elementary step TiCl4* → TiCl3* + Cl* on the Si-terminated (210) surface of TiSi (cell with b < c < a) by harmonic transition-state theory on optB88-vdW//rev-vdW-DF2 (remark: the same calculation in rev-vdW-DF2 missed its lab check on barriers) → log10 of the forward rate constant in s⁻¹ (200 °C) 9.9, log10 of the forward rate constant in s⁻¹ (300 °C) 10.4, log10 of the forward rate constant in s⁻¹ (400 °C) 10.8, log10 of the backward rate constant in s⁻¹ (300 °C, per site at unit coverages) 8.4, log10 of the reaction probability per collision from the gas (300 °C) 0.0
the reaction Mo((CH3)3CN)(N(CH3)2)2* → Mo(N(CH3)2)2* + (CH3)3CN* on Si-terminated hexagonal MoSi2(10-11) by harmonic transition-state theory on r2SCAN+rVV10//rev-vdW-DF2 (remark: the same calculation in rev-vdW-DF2 missed its lab check on barriers; the saddle has no imaginary mode on a rigid slab) → log10 of the forward rate constant in s⁻¹ (200 °C) 7.6, log10 of the forward rate constant in s⁻¹ (300 °C) 8.5, log10 of the forward rate constant in s⁻¹ (400 °C) 9.1, log10 of the backward rate constant in s⁻¹ (300 °C, per site at unit coverages) 1.9
dissociation step *CCO → *CO + *C on the (0001) facet of Co by harmonic transition-state theory on RPBE//rev-vdW-DF2 → log10 of the forward rate constant in s⁻¹ (200 °C) 3.6, log10 of the forward rate constant in s⁻¹ (300 °C) 5.2, log10 of the forward rate constant in s⁻¹ (400 °C) 6.3, log10 of the backward rate constant in s⁻¹ (300 °C, per site at unit coverages) 6.6
SiCl2* dissociation to SiCl* + Cl* on Si/Mo(110) with 14.3 Si atoms/nm², surface cell area 1.12 nm² by harmonic transition-state theory on rev-vdW-DF2 (remark: this method missed its lab check on clean surfaces' barriers; the surface itself rearranges; the layer rearranges into a higher form than its reference, and a lower one may exist) → log10 of the forward rate constant in s⁻¹ (200 °C) 6.2, log10 of the forward rate constant in s⁻¹ (300 °C) 7.3, log10 of the forward rate constant in s⁻¹ (400 °C) 8.1
reaction between adsorbed CH and one oxygen adatom giving adsorbed OH and a carbon adatom on the (111) face of rhodium by harmonic transition-state theory on RPBE//rev-vdW-DF2 → log10 of the forward rate constant in s⁻¹ (200 °C, per site at unit coverages) -5.7, log10 of the forward rate constant in s⁻¹ (300 °C, per site at unit coverages) -2.4, log10 of the forward rate constant in s⁻¹ (400 °C, per site at unit coverages) 0.0, log10 of the backward rate constant in s⁻¹ (300 °C, per site at unit coverages) 3.1
elementary reaction AlH(CH3)2* → AlH(CH3)* + CH3* on the Al-terminated (001) surface of θ-phase CuAl2 with copper preadsorbed at 21.9 atoms/nm², surface cell area 1.46 nm² by harmonic transition-state theory on optB88-vdW//rev-vdW-DF2 (remark: the same calculation in rev-vdW-DF2 missed its lab check on clean surfaces' barriers; the surface itself rearranges; the layer rearranges into a lower form than its reference; it may split as it lands; the layer has a lower arrangement that the search missed; counts from the reactant's rearranged layer; the top may be too high, as its layer is in a higher form than the reactant's; the layer is metastable) → log10 of the forward rate constant in s⁻¹ (200 °C) 5.3, log10 of the forward rate constant in s⁻¹ (300 °C) 6.9, log10 of the forward rate constant in s⁻¹ (400 °C) 8.0
decomposition of SiBr2Cl2* into SiBr2Cl* and Cl* over Si/Ti-terminated TiSi2(131) in the C54 phase (lattice constants ordered a < b < c) by harmonic transition-state theory on rev-vdW-DF2 (remark: this method missed its lab check on barriers; it probably has a faster way to split) → log10 of the forward rate constant in s⁻¹ (200 °C) 12.9, log10 of the forward rate constant in s⁻¹ (300 °C) 12.9, log10 of the forward rate constant in s⁻¹ (400 °C) 12.9, log10 of the backward rate constant in s⁻¹ (300 °C, per site at unit coverages) -12.0, log10 of the reaction probability per collision from the gas (300 °C) 0.0
reaction cyclo[CCHCCHCH]* → CHCCHCHC* on N-terminated ε-TaN(10-11) by harmonic transition-state theory on RPBE//rev-vdW-DF2 → log10 of the forward rate constant in s⁻¹ (200 °C) 2.1, log10 of the forward rate constant in s⁻¹ (300 °C) 4.2, log10 of the forward rate constant in s⁻¹ (400 °C) 5.6, log10 of the backward rate constant in s⁻¹ (300 °C) -0.4
the reaction Ti(CH3CH(CH3)O)4(NH)* → Ti(CH3CH(CH3)O)3(NH)* + CH3CH(CH3)O* on N/Ti-terminated TiN(100) by harmonic transition-state theory on r2SCAN+rVV10//rev-vdW-DF2 (remark: the same calculation in rev-vdW-DF2 missed its lab check on barriers) → log10 of the forward rate constant in s⁻¹ (200 °C) 1.4, log10 of the forward rate constant in s⁻¹ (300 °C) 3.4, log10 of the forward rate constant in s⁻¹ (400 °C) 4.8, log10 of the backward rate constant in s⁻¹ (300 °C, per site at unit coverages) 2.9
reaction Ru(CH3)(Cp)* → Ru(CH3)* + (Cp)* on Ru(0001) by harmonic transition-state theory on rev-vdW-DF2 (remark: this method missed its lab check on barriers; DFT didn't follow the whole path) → log10 of the forward rate constant in s⁻¹ (200 °C) 8.1, log10 of the forward rate constant in s⁻¹ (300 °C) 9.0, log10 of the forward rate constant in s⁻¹ (400 °C) 9.7, log10 of the backward rate constant in s⁻¹ (300 °C, per site at unit coverages) 4.6
dissociation of adsorbed cyclo[CH2CH2CH2CH2CHCH] into cyclo[CH2CH2CH2CHCHCH]* and H* on Ir(211) by harmonic transition-state theory on r2SCAN+rVV10//rev-vdW-DF2 (remark: the same calculation in rev-vdW-DF2 missed its lab check on barriers) → log10 of the forward rate constant in s⁻¹ (200 °C) 11.9, log10 of the forward rate constant in s⁻¹ (300 °C) 12.1, log10 of the forward rate constant in s⁻¹ (400 °C) 12.2, log10 of the backward rate constant in s⁻¹ (300 °C, per site at unit coverages) 2.2, log10 of the reaction probability per collision from the gas (300 °C) 0.0
reaction AlH(CH3)2F* + RuF4* → Ru(CH3)F4* + AlH(CH3)F* on the Al-terminated RuAl(100) surface by harmonic transition-state theory on rev-vdW-DF2 (remark: this method missed its lab check on barriers; the barrier may be too low, as DFT didn't follow the whole path) → log10 of the forward rate constant in s⁻¹ (200 °C, per site at unit coverages) -2.8, log10 of the forward rate constant in s⁻¹ (300 °C, per site at unit coverages) -0.1, log10 of the forward rate constant in s⁻¹ (400 °C, per site at unit coverages) 1.8, log10 of the backward rate constant in s⁻¹ (300 °C, per site at unit coverages) 2.0
CH3C(CH)NCHC* → CH3C(CH)N* + CHC* on Si-terminated CoSi2(111) by harmonic transition-state theory on rev-vdW-DF2 (remark: this method missed its lab check on barriers) → log10 of the forward rate constant in s⁻¹ (200 °C) -0.5, log10 of the forward rate constant in s⁻¹ (300 °C) 2.1, log10 of the forward rate constant in s⁻¹ (400 °C) 3.9, log10 of the backward rate constant in s⁻¹ (300 °C, per site at unit coverages) 3.3
the reaction O2* → 2 O* on Ru/Si-terminated CsCl-type RuSi(110) by harmonic transition-state theory on r2SCAN+rVV10//rev-vdW-DF2 (remark: the same calculation in rev-vdW-DF2 missed its lab check on barriers; it probably has a faster way to split; no saddle was found on the path) → log10 of the forward rate constant in s⁻¹ (200 °C) 13.0, log10 of the forward rate constant in s⁻¹ (300 °C) 13.1, log10 of the forward rate constant in s⁻¹ (400 °C) 13.1, log10 of the backward rate constant in s⁻¹ (300 °C, per site at unit coverages) -21.6, log10 of the reaction probability per collision from the gas (300 °C) 0.0
CHCHCHCCO* fragmentation step giving CHCHCH* + CCO* on an Cu(111) slab by harmonic transition-state theory on rev-vdW-DF2 (remark: this method missed its lab check on barriers) → log10 of the forward rate constant in s⁻¹ (200 °C) 4.4, log10 of the forward rate constant in s⁻¹ (300 °C) 5.9, log10 of the forward rate constant in s⁻¹ (400 °C) 6.9, log10 of the backward rate constant in s⁻¹ (300 °C, per site at unit coverages) 7.5
the reaction WOF4* + B* → WOF3* + BF* on W(110) by harmonic transition-state theory on optB88-vdW//rev-vdW-DF2 (remark: the same calculation in rev-vdW-DF2 missed its lab check on barriers) → log10 of the forward rate constant in s⁻¹ (200 °C, per site at unit coverages) 5.5, log10 of the forward rate constant in s⁻¹ (300 °C, per site at unit coverages) 6.8, log10 of the forward rate constant in s⁻¹ (400 °C, per site at unit coverages) 7.8, log10 of the backward rate constant in s⁻¹ (300 °C, per site at unit coverages) -4.0